First-principles data

With r²SCAN+rVV10, we obtain for Fm-3m Pt(111) on P212121 ZnO2H2(010) a minimum interfacial distance of 2.11 Å and an interface dipole (ID) of 0.787 eV.
Calculations on a cubic Ir(100)/cubic Si(100) stack with r²SCAN+rVV10 yield a minimum interfacial distance of 2.34 Å and an interface dipole (ID) of 0.752 eV.